DFT results

crystal; case; theory; total magnetic moment per atom [μB per atom]
intermetallic ZrCoPt2; (100)-cut slab, thickness ≈ 8 Å, indexed as {110} in the underlying tetragonal cell; r2SCAN meta-GGA; 0.36